DFT results

crystal & space group & system & theory & remark & result \\
\hline
B1 Co1 Fe1 & Ima2 & -0.8% equibiaxial strain in (001) & MACE-MPA-0 (machine-learned potential) & - & strain energy 1.735 meV atom⁻¹; mean in-plane stress (negative in compression) -4.008 GPa \\
cubic barium titanate & Pm$\bar{3}$m & -0.75% equibiaxial strain in (110) & DFT-PBEsol & - & strain energy 1.881 meV atom⁻¹; mean in-plane stress (negative in compression) -2.951 GPa \\
Al1 Ga1 In1 Sb3 & P3m1 & uniaxial [1$\bar{1}$00] strain of +2.25%, laterally clamped & DFT-HSE06 & doubtful: it includes the strain energy of another functional's geometry & strain energy 3.028 meV atom⁻¹ \\
MgZnO2 & R3m & +0.8% biaxial strain in the (0001) plane & PBE+D3 & - & strain energy 1.224 meV atom⁻¹; mean in-plane stress (negative in compression) 1.972 GPa \\
2H-germanium & - & uniaxial [11$\bar{2}$0] strain of -2.25%, laterally clamped & GFN1-xTB (tight binding) & - & strain energy 4.835 meV atom⁻¹; uniaxial stress (tension positive) -2.925 GPa \\
Cl6 Lu1 Y1 & - & nanosheet, +3% equibiaxial in-plane strain & DFT-PBE & - & strain energy 5.782 meV atom⁻¹; avg. in-plane σ$_{2D}$ (tension > 0) 0.764 N/m \\
ordered Hf$_{0.5}$Ti$_{0.5}$O$_2$ & C2/m & +3% equibiaxial strain in (001) & SevenNet-l3i5 (machine-learned potential) & - & strain energy 23.29 meV atom⁻¹; mean in-plane stress (negative in compression) 8.805 GPa \\
Se1 Te1 W1 & P6$_3$mc & -0.75% equibiaxial strain in (0001) & PET-OMat-S+D3(BJ) (machine-learned potential) & - & strain energy 1.499 meV atom⁻¹; mean in-plane stress (negative in compression) -1.460 GPa \\
Mo1 S3 Te1 W1 & P3m1 & -1.5% equibiaxial strain in (0001) & PBE+D3(BJ) & - & strain energy 7.340 meV atom⁻¹; mean in-plane stress (negative in compression) -4.119 GPa \\
In7NP6 & Imm2 & +2.4% shear strain between [010] and [001] & PET-MAD-S 1.6+D3(BJ) (machine-learned potential) & - & strain energy 2.140 meV atom⁻¹; tangential stress 1.163 GPa \\
O9 Pb3 Sn2 Zr1 & Pmm2 & +1% equibiaxial strain in (001), other strain components zero & PET-OMAD-S (machine-learned potential) & - & strain energy 2.664 meV atom⁻¹; mean in-plane stress (negative in compression) 2.974 GPa \\
hafnium silicate & Cmmm & +3% shear deformation between [010] and [100] & SevenNet-l3i5 (machine-learned potential) & - & strain energy 1.981 meV atom⁻¹; tangential stress 2.049 GPa \\
Pb2SO5 & C2/m & -3% uniaxial strain along [010], other dimensions held & MACE-MPA-0 (machine-learned potential) & - & strain energy 3.159 meV atom⁻¹; uniaxial stress (tension positive) -2.075 GPa \\
chalcopyrite CuTlSe$_2$ & - & +1.5% equibiaxial strain in (001) & PBE+U & - & strain energy 1.772 meV atom⁻¹; mean in-plane stress (negative in compression) 0.703 GPa \\
Al2 Au3 Cu2 Pd2 & P3m1 & +0.75% uniaxial strain parallel to [0001] & EAM (force field) & - & strain energy 0.331 meV atom⁻¹; uniaxial stress (tension positive) 0.905 GPa \\
rhombohedral CsGeCl3 & R3m & -0.75% uniaxial strain along [1-100] & rSCAN & - & strain energy 0.166 meV atom⁻¹; uniaxial stress (tension positive) -0.118 GPa \\
La4Al3FeO12 & Im-3m & +1.2% biaxial strain in the (001) plane & DFT-r2SCAN & doubtful & strain energy -45.35 meV atom⁻¹; mean in-plane stress (negative in compression) 1.634 GPa \\
ordered Sn$_{0.5}$Ge$_{0.5}$O$_2$ & P$\bar{4}$2$_1$m & +3.38% shear deformation between [100] and [001] & PBE+D3 & - & strain energy 3.608 meV atom⁻¹; tangential stress 2.989 GPa \\
ordered GaP$_{0.2}$As$_{0.8}$ & R3m & -1% equibiaxial strain in (0001) & CHGNet 0.3.0 (machine-learned potential) & - & strain energy 0.801 meV atom⁻¹; mean in-plane stress (negative in compression) -0.590 GPa \\
Pt1 Sb1 Sr1 & P$\bar{6}$m2 & +1.5% equibiaxial strain in (0001) & DFT-PBEsol & doubtful & strain energy 6.144 meV atom⁻¹ \\
As2 Mg4 O9 & P$\bar{3}$c1 & -2.4% equibiaxial strain in (0001) & DFT-r2SCAN & doubtful: it includes the strain energy of another functional's geometry & strain energy -0.932 meV atom⁻¹ \\
Bi4 Br1 Cl3 O4 & Amm2 & -3% equibiaxial strain in (001) & SevenNet-0+D3(BJ) (machine-learned potential) & - & strain energy 14.73 meV atom⁻¹; mean in-plane stress (negative in compression) -4.254 GPa \\
marcasite-type RuSb2 & Pnnm & +2% biaxial strain in the (001) plane & TPSS & - & strain energy 16.28 meV atom⁻¹; mean in-plane stress (negative in compression) 5.933 GPa \\
ZnAs & Pbca & +2.4% uniaxial strain along [010], other dimensions held & PET-OMat-S (machine-learned potential) & - & strain energy 4.439 meV atom⁻¹; uniaxial stress (tension positive) 2.827 GPa \\